At the DFT (PBEsol) level, HfGeO4 (I4_1/a) shows a calculated band gap of 4.23 eV.